First-principles data

1. Rb$_{4}$Ho$_{4}$TcGe (rubidium holmium technetium germanide) (#2): r²SCAN (remark: 4f moments left out) net magnetic moment μ 0.00 μB per atom
2. La$_{2}$GeTe$_{4}$ (#11): r2SCAN+rVV10 net magnetic moment μ 0.00 μB per atom
3. AgCuSe$_{3}$ (silver copper selenide) (#15): r²SCAN net magnetic moment μ 0.00 μB per atom
4. MnAlSi (manganese aluminum silicide) (#123): r²SCAN net magnetic moment μ 0.00 μB per atom
5. Bi2Sb3P3 (P1): r2SCAN+rVV10 net magnetic moment μ 0.00 μB per atom
6. CO (Pnma): r2SCAN+rVV10 net magnetic moment μ 0.00 μB per atom
7. intermetallic TiAg$_{7}$ (#225): r²SCAN (remark: the magnetic order is undecided) net magnetic moment μ 0.00 μB per atom
8. HfZr3C2 (P63/mmc): r²SCAN net magnetic moment μ 0.00 μB per atom
9. NbGaCoO6 (#19): r2SCAN+U net magnetic moment μ 0.00 μB per atom
10. FeMnGdSrO$_{6}$ (#4): r2SCAN+U (remark: the magnetic order is undecided) net magnetic moment μ 1.50 μB per atom
11. ScNbN$_{2}$ (scandium niobium nitride) (#194): r²SCAN net magnetic moment μ 0.00 μB per atom
12. Fe$_{2}$NbSb (iron niobium antimonide) (#123): r2SCAN+rVV10 net magnetic moment μ 0.00 μB per atom
13. Re$_{3}$Tc$_{3}$MnB$_{3}$ (rhenium technetium manganese boride) (#186): r²SCAN net magnetic moment μ 0.00 μB per atom
14. AlHgSiSb$_{3}$ (#20): r2SCAN+rVV10 net magnetic moment μ 0.00 μB per atom
15. FeGeF$_{7}$ (#74): r2SCAN+U+rVV10 net magnetic moment μ 0.00 μB per atom
16. TaCoSi$_{2}$ (tantalum cobalt silicide) (#58): r²SCAN (remark: the magnetic order is undecided) net magnetic moment μ 0.09 μB per atom